First-principles data

1. LiF(111) (No. 225), 16.1 Å slab, with a stepped cut in a cell of 5.64 × 5.64 Å at 60°, on one of the slab's two faces, for the Li atom 1.09 Å below the outermost atom: r2SCAN (remark: a lower structure may be missing; may depend on the slab's thickness) q_Bader 0.91 e, nearest Li–F separation 1.818 Å
2. ZrAl3(101) (No. 139), D023 structure, 15.6 Å slab, with a stepped cut in a cell of 8.00 × 9.06 Å at 77°, on one of the slab's two faces, for the Al atom 0.49 Å below the outermost atom: r2SCAN q_Bader -0.30 e, d_min(Al-Al) 2.547 Å
3. ZrN (Fm-3m), (111) surface, 15.9 Å slab, with a stepped cut in a cell of 6.49 × 6.49 Å at 60°, on one of the slab's two faces, for the N atom 1.08 Å below the outermost atom: r2SCAN (remark: r2SCAN probably overstates the clean faces' magnetism) q_Bader -1.74 e, nearest N–Zr separation 2.03 Å, atomic moment μat 0.01 Bohr magnetons